First-principles data

Task: estimate the HSE result for TlAsTeO6 (P-31c).
Answer: calculated band gap 3.23 eV

Q: What does r²SCAN give for YBe2B2 (I4/mmm)?
A: The calculated band gap is 0.00 eV.

Q: What does r²SCAN give for the barium copper oxide BaCu2O2 (P-3m1)?
A: The density is 4.26 g/cm³, the energy above competing phases is 174 meV/atom and the cohesive energy is 4.42 eV/atom.

Task: estimate the r²SCAN result for As6O5Cl8 (P1).
Answer: volume 25.3 Å³ per atom

Task: estimate the GGA-PBEsol result for CsBaAsP6 (P2_1).
Answer: formation energy -0.46 eV per atom

Task: estimate the r²SCAN+rVV10 result for LaBiOSe2 (P2_1/m).
Answer: formation energy -1.94 eV per atom

Q: What does r²SCAN give for the lithium manganese tin phosphide Li3MnSnP3 (Pmmn)?
A: The lead of parallel spins over the best other order is -555 meV per magnetic atom.

Q: What does r²SCAN+rVV10 give for CsKAu2 (Fm-3m)?
A: The bulk modulus is 18 GPa.

Task: estimate the GGA-PBE result for the potassium manganese iron fluoride KMnFeF6 (F-43m).
Answer: largest atomic moment 3.96 μB, magnetisation 0.00 T and lead of parallel spins over the best other order -221 meV per magnetic atom

Task: estimate the r²SCAN result for the lithium boride Li7B2 (P-6m2).
Answer: formation energy -0.08 eV per atom

Q: What does rev-vdW-DF2 give for the barium magnesium phosphide BaMg2P2 (P-3m1)?
A: The volume is 24.9 Å³ per atom.

Q: What does optB86b-vdW give for alpha-bismuth triborate (C2)?
A: The formation energy is -2.26 eV per atom.

Q: What does r²SCAN give for the yttrium iron gallium carbide YFe2GaC (Cmcm)?
A: The largest atomic moment is 2.09 μB, the magnetisation is 0.00 T, the size of the spin polarisation at Fermi level is 0.0 % and the lead of parallel spins over the best other order is -157 meV per magnetic atom.

Task: estimate the r²SCAN result for LiV3Os4 intermetallic (Im-3m).
Answer: formation energy -0.23 eV per atom

Q: What does HSE give for SrDy2O4 (Pnma) (remark: 4f levels left out)?
A: The calculated band gap is 5.25 eV.

Q: What does r²SCAN+rVV10 give for the rubidium aluminum silicide RbAlSi (P4/nmm)?
A: The volume is 26.3 Å³ per atom.